At the transition-state theory on ωB97M-V//r2SCAN+rVV10 level, the reaction O-H* + MoO2Cl2 → O-MoO2Cl* + HCl at a full inhibitor layer of pinacolborane (bound by HBpin + H* → BC6H12O2* + H2; 2.8 per nm²) on amorphous SiO2 surface with an OH density of 4.1 nm⁻² (lateral cell area 1.45 nm², under 10 Pa of gas) (remark: not checked against measurements; one patch of a glass that a learned potential made; the reference layer relaxed to a lower form; the slab has a lower form; with estimated vibrations) shows a Arrhenius activation energy of the reaction from the adsorbed state (400 °C) of 1.56 eV, a log10 of the rate constant of the reaction from the adsorbed state in s⁻¹ (400 °C) of 0.7, a log10 of the reverse rate constant in s⁻¹ (400 °C) of 11.4 and a log10 of the reaction probability per collision (400 °C) of -13.0.